DFT results

Formula	Space group	System	Functional	Remark	Result	observed
ordered AlAs0.5Sb0.5	R3m	-	PBE	-	bulk elastic modulus 56 GPa	-
Cs2Ni3P2I2	Fmm2	-	PBEsol	-	conduction-band effective mass 0.77 m₀	-
ordered In0.5Al1.5O3	R3	-1% equibiaxial strain in (0001)	PBEsol	-	lattice constant a 4.915 Å; lattice parameter c 13.41 Å; density 5.182 g/cm³; mean nearest-neighbour (NN) spacing 1.888 Å; shortest In–X distance (X in the first shell) 2.056 Å; maximum distance from In to its first-shell neighbors 2.273 Å	-
Mg3P2	P-3m1	-	PBEsol	-	density 2.332 g/cm³; mean nearest-neighbour (NN) spacing 2.579 Å; lattice constant a 4.136 Å; lattice parameter c 6.480 Å; mean P-site bond distance (CN = 7) 2.671 Å	Mg3P2 (cubic, anti-Mn2O3 type, Ia-3): density = 2.06 g/cm³
YBiTeSe	R3m	-	LDA	-	E_f -0.71 eV/atom	-
Cd4Be3SeTe6	R3m	-	PET-MAD-S 1.6 (machine-learned potential)	-	E_f -0.49 eV/atom	-
HfMo2N3	P-3m1	-	AM05	-	density of states N(E) averaged over approximately EF ± 0.2 eV 0.491 states/eV per atom	-
PtCoAl2	Fm-3m	-	r2SCAN	-	volume per atom 13.2 Å³ per atom	-
Ta2O5	Pmm2	-	r2SCAN	-	lattice constant a 3.839 Å; lattice parameter b 7.334 Å; lattice parameter c 6.198 Å; density 8.409 g/cm³; mean nearest-neighbour (NN) spacing 1.937 Å; shortest O–X distance (X in the first shell) 1.920 Å	Ta2O5 (rhombic): density = 8.2 g/cm³
TaRu3	Pm-3m	-	PBE	-	lowest ω_opt(Γ) (< 0 if imaginary) 116.4 cm⁻¹	-
FeCoPd	I4mm	-	WC	-	density of states N(E) averaged over approximately EF ± 0.2 eV 0.842 states/eV per atom; mean carrier speed at the Fermi energy 3.201 10⁵ m/s; spin polarisation of the electronic states near the Fermi level -60.22 %; largest local spin magnetic moment μ_spin 2.752 μ_B	-
wurtzite MgTe	P6_3mc	-1.5% equibiaxial strain in (10-10)	PET-MAD-S 1.6 (machine-learned potential)	-	strain energy 2.493 meV per atom; mean in-plane normal stress in the tension-positive convention -0.793 GPa	-
InSbSe3	R3m	-	PET-OMAD-S (machine-learned potential)	-	volume per atom 24.3 Å³ per atom	-
ordered SnMoS3.5Se0.5	P3m1	+0.5% uniaxial strain parallel to [11-20]	LDA	-	density of states N(E) averaged over approximately EF ± 0.4 eV 0.196 states/eV per atom; strain energy 0.191 meV per atom; uniaxial normal stress (compression negative) 0.737 GPa	-
ordered Ta0.75Nb0.25NO	Cm	+3% equibiaxial strain in (001)	vdW-DF-C09	-	computed lowest direct band-gap energy E_dir 2.055 eV	-
AgMnF4	P-43m	-	revPBE	doubtful	density of states N(E) averaged over approximately EF ± 0.4 eV 0.554 states/eV per atom	-